First-principles data

| formula | space group | functional | average volume per atom [Å³ per atom] |
|---|---|---|---|
| La5 N1 S4 | I4/mmm, No. 139 | r2SCAN+rVV10 | 24.0 |
| Pd4Ni4Pt | I4/mmm | HSE06 hybrid DFT | 13.7 |
| Ag2 Al1 Ga1 Se4 | Pc, No. 7 | HSE06 hybrid DFT | 25.0 |
| Ba3 Ni1 O6 Zn2 | C2, No. 5 | HSE06 hybrid DFT | 16.8 |